Computed values

Interstitial C in MgZnO2 [Pmc21] (an ordered alloy) was studied in DD-RSH-CAM (remark: this charge state isn't settled), where its shortest C–O bond length, q = +4 equals 1.25 Å, its shortest C–O bond length, q = +2 equals 1.26 Å, its shortest C–O bond length, q = +1 equals 1.19 Å and its shortest C–O bond length, q = 0 equals 1.28 Å. Within HSE06, interstitial C in HfO2 [P42/nmc] is found to have a shortest C–O bond length, q = -2 of 1.43 Å. C on Zr's site in ZrO2 [Pca21] was studied in DD-RSH-CAM (remark: this charge state isn't settled), where its shortest C–O bond length, q = +4 equals 1.22 Å and its displacement of C from the lattice site in charge state +4 equals 1.17 Å.